First-principles data

Ba₂ZnGe in Amm2
functional: MS2
volume per atom: 34 Å3/atom